compound	space group	functional	constant-volume specific heat (Cv, 298 K) [J/g·K]
orthorhombic Br2 Sn1	Pnma	r2SCAN+rVV10	0.264
rhombohedral Ce1 Na1 Se2	R-3m	r2SCAN+rVV10	0.301
γ-AlH3	-	r2SCAN meta-GGA	1.31
cubic Cr4 Mg1 Mn1 Se8	F-43m	r2SCAN meta-GGA	0.353
tetragonal Bi1 In1 Pt2 Ti2	I-42d	r2SCAN meta-GGA	0.175
monoclinic Er1 Li1 O12 P4	C2/c	r2SCAN meta-GGA	0.570
orthorhombic O3 Tl1 V1	Pbcm	r2SCAN meta-GGA	0.320
PaCl5	C2/c	r2SCAN+rVV10	0.343
Tb3CuSiS7	P63	r2SCAN meta-GGA	0.336
o-P2O5	-	r2SCAN meta-GGA	0.730
trigonal Mg4 Nb2 O9	P-3c1	r2SCAN meta-GGA	0.647
cubic As1 Rh1 Ti1	F-43m	r2SCAN meta-GGA	0.304